DFT results

C8H8CuN14O4 (space group P21/c) was studied in r2SCAN+rVV10, where its minimum copper–nitrogen bond distance d_min equals 1.97 Å.
Ga1 Rh9 W2 (space group P4/mmm) was studied in r2SCAN, where its minimum tungsten–rhodium bond distance d_min equals 2.62 Å, its distance between nearest rhodium atoms equals 2.69 Å and its minimum rhodium–gallium bond distance d_min equals 2.71 Å.
Bi2 Eu1 Mg2 (space group P-3m1) was studied in r2SCAN+rVV10, where its minimum magnesium–bismuth bond distance d_min equals 2.92 Å and its minimum europium–bismuth bond distance d_min equals 3.37 Å.
Within r2SCAN+rVV10, C6H14Cl2N2O2Zn (space group P-1) is found to have a minimum hydrogen–oxygen bond distance d_min of 0.98 Å, a minimum hydrogen–carbon bond distance d_min of 1.09 Å, a minimum nitrogen–carbon bond distance d_min of 1.28 Å, a minimum nitrogen–zinc bond distance d_min of 2.03 Å and a minimum zinc–chlorine bond distance d_min of 2.22 Å.
B3 Rh1 W3 (space group Cmcm) was studied in r2SCAN, where its distance between nearest boron atoms equals 1.84 Å, its minimum rhodium–boron bond distance d_min equals 2.17 Å and its minimum tungsten–boron bond distance d_min equals 2.29 Å.
Within r2SCAN, In1 Ir1 Ru1 Ti1 (space group F-43m) is found to have a minimum ruthenium–indium bond distance d_min of 2.72 Å, a minimum titanium–iridium bond distance d_min of 2.72 Å and a minimum titanium–ruthenium bond distance d_min of 2.72 Å.
Au2 Ge4 La3 Zn2 (space group Immm) was studied in r2SCAN, where its distance between nearest germanium atoms equals 2.50 Å, its minimum gold–germanium bond distance d_min equals 2.52 Å, its minimum zinc–germanium bond distance d_min equals 2.57 Å, its minimum lanthanum–gold bond distance d_min equals 3.27 Å and its minimum lanthanum–germanium bond distance d_min equals 3.31 Å.
Cu1 Mn3 Ni2 O24 P6 (space group P1) was studied in r2SCAN+U, where its minimum phosphorus–oxygen bond distance d_min equals 1.50 Å, its minimum manganese–oxygen bond distance d_min equals 1.84 Å, its minimum copper–oxygen bond distance d_min equals 1.91 Å and its minimum nickel–oxygen bond distance d_min equals 2.05 Å.
Within r2SCAN, Au2 La4 O1 (space group Cmce) is found to have a minimum lanthanum–oxygen bond distance d_min of 2.52 Å and a minimum lanthanum–gold bond distance d_min of 2.93 Å.
Within r2SCAN+rVV10, La2MgN (space group Imma) is found to have a minimum lanthanum–nitrogen bond distance d_min of 2.28 Å and a distance between nearest magnesium atoms of 3.02 Å.
Mg2Au6Al (space group P42/mnm) was studied in r2SCAN, where its minimum gold–aluminum bond distance d_min equals 2.63 Å and its minimum magnesium–gold bond distance d_min equals 2.75 Å.
Br6 Cs2 Cu2 Rb1 (space group C2/m) was studied in r2SCAN+rVV10, where its minimum copper–bromine bond distance d_min equals 2.32 Å, its minimum rubidium–bromine bond distance d_min equals 3.32 Å and its minimum cesium–bromine bond distance d_min equals 3.58 Å.